Crystal, Space group, Method, Result
La2Pd5Cu2In, P4/mbm, DFT (r2SCAN), "electrons per atom (filled shells, La 5d) 2.1; band centre from the Fermi level (filled shells, La 5d) -3.23 eV; electrons per atom (filled shells, La 4f) 0.2; band centre from the Fermi level (filled shells, La 4f) -2.57 eV; electrons per atom (filled shells, Pd 4d) 9.3; band centre from the Fermi level (filled shells, Pd 4d) -3.20 eV"
YMg4Pd, Pmma, DFT (r2SCAN), nearest neighbours (Mg–Pd) 2.66 Å; nearest neighbours (Y–Pd) 2.89 Å